First-principles data

crystal, symmetry, system, method, remark, result
Nb3W9S16Cl2Te6, P3, closely spaced dopants, r2SCAN+D3(BJ), -, shortest distance between the two Cl atoms 3.292 Å
CoNi2Se4(001), C2/m, slab thickness = 10.6 Å, HSEsol, -, density of states within about 0.2 eV of the Fermi level 0.472 states/eV per atom
InAl3AsP3, Pmm2, -, DFT-PBEsol, -, bulk modulus 78 GPa
V2FePt5, Cmmm, -, DFT-PBEsol, doubtful, density 16.81 g/cm³; mean distance to the nearest neighbour 2.671 Å; lattice constant a 5.385 Å; lattice constant b 7.697 Å; lattice constant c 5.403 Å; mean distance from Pt to its 12 nearest neighbours 2.707 Å
PtAu2Sn3, R-3c, "Ga(Sn), site fraction 1/12", DFT-HSE06, -, substitution energy -0.03 eV
CaSi2, I41/amd, "La(Ca), site fraction 1/10", PET-MAD-S 1.6 (machine-learned potential), -, substitution energy -0.99 eV
ScAl2Si2(0001), P-3m1, slab thickness = 12.3 Å, SCAN+rVV10, -, work function 4.21 eV
Ni2Al2Se5, P-3m1, -, r2SCAN+rVV10, not the ground state; doubtful, formation energy -0.61 eV/atom
ScSbSeTe2, C2/m, "neutral V(Te) (next to 3 Sb), supercell size: 30 atoms", rev-vdW-DF2, -, density of states within about 0.4 eV of the Fermi level 0.228 states/eV per atom
In2Au2Sn, P21/m, "(010) surface, 7.1 Å film", HISS+SOC, -, density of states within about 0.2 eV of the Fermi level 0.464 states/eV per atom
CoPdNi(100), C2/m, slab thickness = 10.6 Å, DFT-r2SCAN, -, work function 4.58 eV
Zr4Co7Ge6, Im-3m, "neutral V(Co) (4-fold site), supercell size: 34 atoms", DFT-HSE06, -, density of states within about 0.4 eV of the Fermi level 0.355 states/eV per atom
Zn2Si3O8, C2/m, -, DFT-HSE06, -, calculated widest gap near the Fermi level 4.964 eV; calculated gap between filled and empty levels 4.964 eV
La2AgCu3Al4, P-4m2, "neutral V(Al) (site 3 of 3), 30-atom cell, chemical potentials of the pure elements", r2SCAN+SOC, doubtful: it includes the strain energy of another functional's geometry, formation energy 1.56 eV
Cs4Cu3NiAs4, P1, -, PET-OMat-S (machine-learned potential), -, shear modulus (Hill average) 11.10 GPa; Young's modulus (Hill average) 28.08 GPa; highest zone-centre vibration of the computed cell 293.4 cm⁻¹; energy of mixing from CsCuAs and CsNiAs in the C2/m structure 3.926 meV/atom; Poisson's ratio (Hill average) 0.265; longitudinal speed of sound in a polycrystal 2.707 km/s
ScAuIn, P-6m2, "(11-20) surface, 11.6 Å film", DFT (LDA), -, work function 4.19 eV
In7As5Sb2, Cm, "neutral F interstitial, 42-atom cell, from the pure elements", DFT-HSE06, doubtful: it includes the strain energy of another functional's geometry, formation energy -2.13 eV
Ta2NbW6Al3, Immm, -, DFT-r2SCAN, -, formation energy 0.13 eV/atom
Mg5GaSn, P4/mmm, "Cd(Ga), site fraction 1/8", AM05, doubtful: it includes the strain energy of another functional's geometry, substitution energy 0.35 eV
Co5InAl4(101), P4/mmm, slab thickness = 5.6 Å, PET-OMat-S (machine-learned potential), -, surface energy 2.21 J/m2
W5Mo4, I4/mmm, -, DFT-r2SCAN, -, volume 15.8 Å³/atom
NbWCr2, P4/mmm, "Hf(W), site fraction 1/8", r2SCAN+SOC, doubtful: it includes the strain energy of another functional's geometry, substitution energy 0.42 eV
Sr2Ir2GaSi, P4mm, "neutral Ir(Ga), 24-atom cell, chemical potentials of the pure elements", DFT-r2SCAN, -, formation energy 1.81 eV
Ba8Au5Ag, I-4, "neutral Ag-on-Au antisite (site 1 of 2), 28-atom cell", r2SCAN+SOC, -, density of states within about 0.4 eV of the Fermi level 0.772 states/eV per atom
wolframite-type ZnMoO4, -, "Si(Mo), site fraction 1/4", DFT-r2SCAN, -, calculated gap between filled and empty levels 0.907 eV
Ba3NiO4, R-3c, "Co substituting for Ni, 1 in 4", r2SCAN+rVV10, "doubtful: the run may have ended in a false, metastable or unconverged electronic or spin state", substitution energy -0.09 eV
Ti3Fe2Pd, P4/mmm, -, MACE-MPA-0 (machine-learned potential), -, elastic constant C44 60.86 GPa; Poisson's ratio (Hill average) 0.352; longitudinal speed of sound in a polycrystal 5.400 km/s; transverse speed of sound in a polycrystal 2.582 km/s; elastic Debye temperature 359.9 K
BaSr2Zn, P4mm, -, DFT-PBEsol, -, formation energy -0.08 eV/atom
Y2C3N6, C2/m, -, DFT-r2SCAN, -, mean distance from Y to its 7 nearest neighbours 2.429 Å
HfCoGe2(101), P4/nmm, slab thickness = 10.4 Å, r2SCAN+rVV10, -, density of states within about 0.2 eV of the Fermi level 0.579 states/eV per atom
orthorhombic Cd2SnO4, -, "Pb(Cd), site fraction 1/8", DFT-r2SCAN, -, substitution energy 0.75 eV
SrTeO4(010), P2/c, slab thickness = 6.0 Å, DFT-HSE06, -, ionization energy 6.56 eV